Ga4B3P7 (R3m), on the lattice of Ga4B3As7 | PBEsol | calculated smallest direct gap 0.713 eV